DFT results

PBEsol gives a slab model of the (010) surface of cobalt ditelluride (CoTe₂) (approx. thickness 9 Å, Se instead of the outermost Te) a density of electronic states g(E) within roughly 0.2 eV on either side of the Fermi level of 0.819 states/eV per atom.
PBEsol gives the (112̄0) surface of CoNiGe₂Si₂ (R3̄m) (5.8 Å thick layer) a density of electronic states g(E) within roughly 0.2 eV on either side of the Fermi level of 0.637 states/eV per atom.
PW91 gives the (111) surface of L12 ScIn₃ (12.9 Å thick layer) a density of electronic states g(E) within roughly 0.2 eV on either side of the Fermi level of 0.546 states/eV per atom.
PBE gives the (100) surface of β-AgMgSb (P4/nmm) (6.7 Å film) a density of electronic states g(E) within roughly 0.2 eV on either side of the Fermi level of 0.167 states/eV per atom.
PBE gives the (100) surface of ε-Ag₃Sn (9.6 Å thick layer) a density of electronic states g(E) within roughly 0.2 eV on either side of the Fermi level of 0.265 states/eV per atom.
PBEsol gives the (110) surface of FeCoNi (I4mm) (8.7 Å thick layer) a density of electronic states g(E) within roughly 0.2 eV on either side of the Fermi level of 1.143 states/eV per atom, a spin polarization near the Fermi level of -65.33 % and a maximum site-projected spin moment of 2.890 μB.
WC gives the (100) surface of TiPtSi₂ (Pmn2₁) (8.1 Å thick layer) a density of electronic states g(E) within roughly 0.2 eV on either side of the Fermi level of 0.477 states/eV per atom.
PBEsol gives the (110) surface of Hf₂CN (P4/mmm) (6.8 Å thick layer) a density of electronic states g(E) within roughly 0.2 eV on either side of the Fermi level of 0.262 states/eV per atom.